First-principles data

| Crystal | Symmetry | System | Method | Remark | Result |
|---|---|---|---|---|---|
| L12 NiPt3 | Pm-3m | dilute-limit Zn incorporation | DFT (r2SCAN) | it replaces Ni | solution energy E_sol at solute saturation 0.03 eV; volume difference relative to the pure host 1.9 Å³ per solute atom |
| hexagonal MoRu3 | P-6m2 | dilute-limit Mn incorporation | DFT (r2SCAN) | it replaces Mo | solution energy E_sol at solute saturation 0.03 eV; volume difference relative to the pure host -2.6 Å³ per solute atom; μ_solute 3.1 Bohr magnetons |
| B82-Zr2Al | P6_3/mmc | dilute-limit Sn incorporation | DFT (r2SCAN) | it replaces Al | solution energy E_sol at solute saturation 0.13 eV; volume difference relative to the pure host 4.9 Å³ per solute atom |
| τ7-Fe2Al3Si3 | - | dilute-limit Zr incorporation | DFT (r2SCAN) | it replaces Al | solution energy E_sol at solute saturation 1.27 eV; volume difference relative to the pure host 5.0 Å³ per solute atom |
| L12 Cu3Al | - | dilute-limit Si incorporation | DFT (r2SCAN) | it replaces Al | solution energy E_sol at solute saturation 0.15 eV; volume difference relative to the pure host -2.1 Å³ per solute atom |
| L12 TiPt3 | Pm-3m | dilute Hf solute | DFT (r2SCAN) | it replaces Ti | solution energy E_sol at solute saturation 0.13 eV; volume difference relative to the pure host 4.3 Å³ per solute atom |
| NbO | Pm-3m | dilute Si solute | DFT (r2SCAN) | it replaces Nb | solution energy E_sol at solute saturation 3.70 eV; volume difference relative to the pure host 0.0 Å³ per solute atom |
| cubic Tm6Cu16Al7 | Fm-3m | dilute-limit Mn incorporation | DFT (r2SCAN) | it replaces Cu; 4f moments left out | solution energy E_sol at solute saturation 0.21 eV; volume difference relative to the pure host 3.4 Å³ per solute atom; μ_solute 3.7 Bohr magnetons |
| C15 LaNi2 | - | dilute-limit Si incorporation | DFT (r2SCAN) | it replaces Ni | solution energy E_sol at solute saturation 0.85 eV; volume difference relative to the pure host 3.9 Å³ per solute atom; strongest impurity–vacancy binding energy (vacancy on a neighbouring site) 0.13 eV |
| rocksalt YAs | Fm-3m | dilute-limit Pd incorporation | DFT (r2SCAN) | it replaces As | solution energy E_sol at solute saturation 0.67 eV; volume difference relative to the pure host -1.0 Å³ per solute atom |
| cubic Co3NiSi8 | Pm-3m | dilute-limit Ga incorporation | DFT (r2SCAN) | it replaces Si | solution energy E_sol at solute saturation 0.46 eV; volume difference relative to the pure host 3.3 Å³ per solute atom; strongest impurity–vacancy binding energy (vacancy on a neighbouring site) 0.40 eV |
| orthorhombic NbCoAs | Pnma | dilute-limit Cu incorporation | DFT (r2SCAN) | it replaces As | solution energy E_sol at solute saturation 0.51 eV; volume difference relative to the pure host -2.2 Å³ per solute atom |
| cubic Ti3VN4 | Pm-3m | dilute-limit Mg incorporation | DFT (r2SCAN) | it replaces V | solution energy E_sol at solute saturation -0.09 eV; volume difference relative to the pure host 0.5 Å³ per solute atom |
| hexagonal Sb2Te | P-3m1 | dilute-limit Mo incorporation | r2SCAN+rVV10 | it replaces Sb | solution energy E_sol at solute saturation 0.90 eV; volume difference relative to the pure host -10.4 Å³ per solute atom; μ_solute 2.1 Bohr magnetons |
| tetragonal Ba2Mn3Sb2O2 | I4/mmm | dilute-limit Si incorporation | DFT (r2SCAN) | it replaces Sb | solution energy E_sol at solute saturation 3.15 eV; volume difference relative to the pure host -14.0 Å³ per solute atom |
| V3CP | Cmcm | dilute Nb solute | DFT (r2SCAN) | it replaces V | solution energy E_sol at solute saturation 0.58 eV; volume difference relative to the pure host 5.4 Å³ per solute atom |
| rocksalt SnTe | - | dilute-limit Ta incorporation | r2SCAN+rVV10 | it replaces Sn | solution energy E_sol at solute saturation 2.34 eV; volume difference relative to the pure host -18.9 Å³ per solute atom; μ_solute 1.7 Bohr magnetons |
| cubic Ti4Ni2O | Fd-3m | dilute-limit Cu incorporation | DFT (r2SCAN) | it replaces Ni | solution energy E_sol at solute saturation -0.04 eV; volume difference relative to the pure host 1.0 Å³ per solute atom |
| MnPt | P4/mmm | dilute Hf solute | DFT (r2SCAN) | it replaces Mn | solution energy E_sol at solute saturation 0.53 eV; volume difference relative to the pure host 8.2 Å³ per solute atom; μ_solute 0.2 Bohr magnetons |
| hexagonal ScMn6Sn6 | P6/mmm | dilute-limit Cr incorporation | DFT (r2SCAN) | it replaces Mn | solution energy E_sol at solute saturation 0.26 eV; volume difference relative to the pure host 2.3 Å³ per solute atom; μ_solute 3.1 Bohr magnetons |
| orthorhombic CaPdIn | Pnma | dilute-limit Si incorporation | DFT (r2SCAN) | it replaces In | solution energy E_sol at solute saturation 0.44 eV; volume difference relative to the pure host -10.2 Å³ per solute atom |
| Cu3AsSe4 | I-42m | dilute Al solute | DFT (r2SCAN) | it replaces As | solution energy E_sol at solute saturation -0.18 eV; volume difference relative to the pure host -5.8 Å³ per solute atom |
| Ba4Si23 | Pm-3n | dilute C solute on Si's site | DFT (r2SCAN) | - | solution energy E_sol at solute saturation 1.50 eV; volume difference relative to the pure host 1.0 Å³ per solute atom |
| orthorhombic NiBi | Cmcm | dilute-limit Ru incorporation | DFT (r2SCAN) | it replaces Ni | solution energy E_sol at solute saturation 0.52 eV; volume difference relative to the pure host 2.7 Å³ per solute atom |